Formula & System & Theory & Remark & O 1s binding energy shift relative to the average inside the defect-free amorphous HfO$_{2}$ [eV] \\
\hline
a-HfO$_{2}$/1L-MoS$_{2}$ heterostructure & O atom (bonded to 1 H at 0.96 Å and 2 Hf at 2.10 to 2.16 Å; bonded to the added H; 1.1 Å into the amorphous HfO2 from the interface) at Cl on S's site with added H (charge 0; spin moment 2 μB; 0.5 Å into the monolayer MoS2 from the interface) in a stack & HSE06 ΔSCF on HSE06+D3(BJ) geometries & atoms' shifts narrowly missed their lab check; one small model of the interface; the mean of any spin-split line & 1.66 \\